{"formula": "a-In-Zn-O (cation ratio In:Zn = 1:1)", "case": "O atom (bonded to 3 In and 1 Zn; 2.88 Å from the defect) at interstitial H (charge -1; as a hydroxyl; nearest metals In at 2.5 Å, In at 2.5 Å, In at 2.7 Å, Zn at 2.8 Å and In at 2.9 Å)", "xc": "r2SCAN", "remark": "such values missed their lab check; a learned potential made the glass; it may ionize in a larger cell; metals trap two of the electrons, and in HSE06 such forms are almost never as stable as charge +1; the sign means little, as η is near 1", "quadrupole coupling C_Q of ¹⁷O [MHz]": 3.50, "field-gradient asymmetry η": 0.98}
{"formula": "clean Ag(111)", "case": "ordered monolayer of the phosphonic acid C8H19O3P (R-PO(OH)2 → RPO3* + H2, R = octyl), packing density 3.47 molecules/nm², 1 per supercell", "xc": "rev-vdW-DF2", "number of gauche bonds in the tails [per cell]": 0, "mean number of bonds to the surface [per molecule]": 5, "mean bond length from the molecule's O to the surface's Ag [Å]": 2.33}
{"formula": "reaction Mo(CH2CHCH2)Cp(CO)2* → Mo(CH2CHCH2)Cp(CO)* + CO* on Mo(110) precovered with 9.1 CO per nm²", "case": "cell cross-section 1.75 nm^2", "xc": "optB88-vdW//rev-vdW-DF2", "remark": "the same calculation in rev-vdW-DF2 missed its lab check on clean surfaces' barriers", "activation barrier from the adsorbed reactant [eV]": 1.70, "energy of the transition state less that on the clean surface, both relative to the gas [eV]": 3.44}
{"formula": "complex of substitutional iron on the titanium site and one oxygen vacancy at a (100) 180° domain wall in tetragonal BaTiO3", "case": "clamped in a and b to SrTiO3, in the +1 charge state, at (0.5, 0.5, 0.5) and (0, 0.5, 0.5) of the paraelectric parent's unit cell, with 65 Å² of domain wall per defect", "xc": "LDA on r2SCAN+rVV10 geometries", "remark": "not checked against measurements; uncorrected for its images' field, which can attract the wall", "binding energy to the wall (positive if they attract) [eV]": 0.042, "size of its energy difference between the two domains [eV]": 0.002}
{"formula": "amorphous In-Zn oxide (In:Zn = 2:1)", "case": "In atom (bonded to 5 O at 2.08 to 2.23 Å), defect-free, quenched sample 8", "xc": "LAK on r2SCAN geometries", "remark": "such values missed their lab check, which had only other elements; a learned potential made the glass", "quadrupole coupling C_Q of ¹¹⁵In [MHz]": -151}
{"formula": "the reaction Al(CH3CH(CH2)CH3)2* → Al(CH3CH(CH2)CH3)* + CH3CH(CH2)CH3* on Al/Ru-terminated RuAl(110)", "xc": "RPBE//rev-vdW-DF2", "remark": "this method puts whole depositions too far uphill", "reaction energy (each species adsorbed separately) [eV]": -0.42}
{"formula": "clean (100) surface of MgO", "case": "Cl atom (bonded to Si, and to Mg of the surface; Cl-Si 2.29 Å, Cl-surface Mg 2.49 Å; one of 2 alike) of intact adsorbed SiHCl3, coverage 0.71 × 10¹⁴ cm⁻²", "xc": "r2SCAN on r2SCAN+rVV10 geometries", "remark": "a bond of the surface opens", "Bader charge of Cl (ground state) [e]": -0.80, "Bader charge of Cl (with the core hole, counting its charge) [e]": -0.02, "adsorbate's gain of Bader electrons with the core hole (which overstates the charge transfer)": 0.13}
{"formula": "distorted cubic TaN(100) without adsorbates", "case": "O atom (in CH3O; bonded to C, and to Ta of the surface) of reacted SiMe3(OMe) (split into C3H9Si (on N) and CH3O (on Ta)), coverage 0.65 × 10¹⁴ cm⁻²", "xc": "r2SCAN on r2SCAN+rVV10 geometries", "remark": "the thin slab distorts; the surface is metastable, as it has a lower form; other products may be lower", "Bader charge of O (ground state) [e]": -1.20, "Bader charge of O (with the core hole, counting its charge) [e]": -0.73, "adsorbate's gain of Bader electrons with the core hole (which overstates the charge transfer)": 0.41}
{"formula": "bare (0001) surface of β-Si3N4 in a reconstructed form", "case": "one impact of a neutral 5 eV O atom, along the surface normal, targeted 0.1 Å off the highest Si atom, path 0.10 Å from Si (0.6 Å below the top) and 1.66 Å from N (at the top), 0 K slab", "xc": "PBEsol on r2SCAN geometries", "remark": "not checked against measurements; one trajectory, not a mean", "lasting energy change (of the relaxed slab holding the O and whatever left it, at rest, over the untouched slab and the free projectile) [eV]": -4.17}
{"formula": "an extra F atom in amorphous Ti37Al27C36", "case": "mean over cells, most stable site half filled in equilibrium with ideal F2 gas", "xc": "RPBE on rescaled r2SCAN geometries", "remark": "not checked against measurements; a site's energy may be too low, if the glass itself settled; a cell of the glass isn't fully settled; a most stable site has a host atom moved to another place, and a lower one may have been missed; the glass itself settled at a site, which makes this unsure; a learned potential made the glass", "log10 of the gas pressure in bar (25 °C)": -105.9, "log10 of the gas pressure in bar (100 °C)": -82.9, "log10 of the gas pressure in bar (400 °C)": -42.3}
{"formula": "cubic yttrium sesquioxide", "case": "iron substituting for yttrium, charge +1, spin 2, on the Y site with 6 O at a mean 2.28 Å, about Ci symmetry, nucleus: Y with 6 O at 2.23 to 2.33 Å, 4.01 Å from the atom with the most spin, mean of 2 alike", "xc": "PBEsol on HSE06 geometries", "net spin on the atom (in its Voronoi cell) [electrons]": 0.004}
{"formula": "fluorinated wurtzite ZnO(10-10), with 11.9 F per nm²", "case": "O atom (bonded to H and C; donating an H bond to O) of intact adsorbed acetylacetone (enol), coverage 0.75 per nm²", "xc": "HSE06 ΔSCF on r2SCAN+rVV10 geometries", "remark": "its lab check passed, but had no case like this; the surface is metastable, as it has a lower form; at best metastable, as a reacted form is lower; a bond of the surface opens", "core-level O 1s binding energy (from the vacuum level of the adsorbate-free surface, calibrated to one measured line) [eV]": 540.21, "core-level O 1s binding-energy shift (relative to the substrate's own line) [eV]": 2.96}
{"formula": "Si–O bond scission in Si(OH)3-OSi(OH)3, a molecular model of SiO2, via acidic hydrolysis with H3O⁺ in water", "case": "6 additional explicit water molecules, 1 M etchant, associative mechanism", "xc": "PBE0-D3(BJ)/SMD//B3LYP-D4", "remark": "this method missed its lab check; in ωB97M-V/SMD it lies below a neighboring minimum, so is no barrier from that side; probably too high, as the hydronium must stay beside the bond", "Gibbs energy of the first transition state relative to the separated reactants (Si-O forms, 25 °C) [kJ/mol]": 58.1}
{"formula": "one Si atom on free-standing graphene with a four-atom hole (one C and its three neighbours)", "case": "where it lands", "xc": "HSE06-D3(BJ) on r2SCAN+rVV10 geometries", "remark": "bonds of the sheet break open; the spin state depends on the k-mesh", "net spin moment [μB]": 2}
{"formula": "atomic H adsorbed on Ru(10-15) precovered with 1.2 dmbd per nm²", "case": "1.69 nm² cell, dmbd: 2,3-dimethylbutadiene", "xc": "rev-vdW-DF2", "shortest bond from adsorbate H to surface Ru [Å]": 1.82}
{"formula": "V_Si near the interface of SiO2 on the 4H polytype of SiC, (1-100) face", "case": "1.1 Å into the 4H-SiC from interface 2, at a site bonded to 3 C + 1 O, Fermi level at the VBM of 4H-SiC, against Si", "xc": "HSE06", "remark": "one site in one model; includes a wider rearrangement of the stack; its rebonding leaves an atom further out short of a bond; not converged with the cell's size; not checked against measurements", "formation energy (charge -3) [eV]": 15.40, "formation energy (charge -4) [eV]": 19.28}